| Formula | Symmetry | Theory | Result |
|---|---|---|---|
| PdGeS | Pca21, no. 29 | r²SCAN shifted to the HSE06 gap | calculated excess of the optical onset over the energy gap 0.46 eV; E_onset (direct absorption, α = 10/μm) 1.20 eV; α at 589 nm (direct transitions only) 45 per μm; photovoltaic efficiency limit of a 0.5 μm film from direct optical transitions 9.8 % |
| Co3OF5 | P21, no. 4 | r²SCAN+U shifted to the HSE06 gap | calculated excess of the optical onset over the energy gap 0.01 eV; E_onset (direct absorption, α = 10/μm) 3.03 eV; α at 589 nm (direct transitions only) 0.00 per μm; photovoltaic efficiency limit of a 0.5 μm film from direct optical transitions 7.7 % |
| TlMnPdCl6 | P1, no. 1 | r²SCAN+U+rVV10 shifted to the HSE06 gap | calculated excess of the optical onset over the energy gap 0.07 eV; E_onset (direct absorption, α = 10/μm) 1.76 eV; α at 589 nm (direct transitions only) 8.6 per μm; photovoltaic efficiency limit of a 0.5 μm film from direct optical transitions 27.3 % |
| CuAu3F9 | C2221, no. 20 | r²SCAN shifted to the HSE06 gap | calculated excess of the optical onset over the energy gap 0.03 eV; E_onset (direct absorption, α = 10/μm) 2.49 eV; photovoltaic efficiency limit of a 0.5 μm film from direct optical transitions 23.1 % |